- BaMnPbBi (Imm2, no. 44): r²SCAN density of states at the Fermi level 0.581 states/eV per atom, spin polarisation near the Fermi level -7.96 %, largest spin moment on one atom 4.235 μB
- WMo2VS8 (P-6m2, no. 187): PBE+D3(BJ) magnetic moment 0.1 μB per atom